Simulation summary

Sr2TiOsO6 [Fm-3m, cubic], neutral V_Os center, 40-atom supercell
functional: r2SCAN meta-GGA
N(E) within ~0.4 eV of EF: 0.457 states/eV per atom

CaLaIr [Pnma, orthorhombic]
functional: HSEsol
N(E) within ~0.4 eV of EF: 0.420 states/eV per atom